Computed values

Ta-Ni-Mo compound TaNi2Mo8 (space group C2/m, #12)
functional: EAM (force field)
lowest ω_opt(Γ) (< 0 if imaginary): 109.7 1/cm

C12H12N2Te2 (space group P-1, #2), under an applied pressure of 2 GPa
functional: HISS
calculated bandgap energy: 2.15 eV

InSbS3 (space group P3m1, #156), at the lattice parameters of InSbSe3
functional: rVV10
directionally averaged hole effective mass (harmonic mean): 0.794 m_e

nickel telluride Ni3Te4 (space group R-3m, #166), under an applied pressure of 15 GPa
functional: HISS
calculated bandgap energy: 0.00 eV

C4H16Cl4FeN2 (space group P2_1/c, #14), under an applied pressure of 2 GPa
functional: PBEsol+SOC
net magnetization: 0.15 μB/atom

HfSeI2 (space group R3m, #160)
functional: DFT-r2SCAN
mean atomic volume: 36.2 A^3/atom

C5H6N2O4 (space group P-1, #2), under an applied pressure of 1.5 GPa
functional: r2SCAN+D3(BJ)-ATM
remark: doubtful
electron effective mass: 2.67 m_e

InGa2B2Sb5 (space group R3m, #160)
functional: DFT-r2SCAN
formation energy: 0.21 eV/atom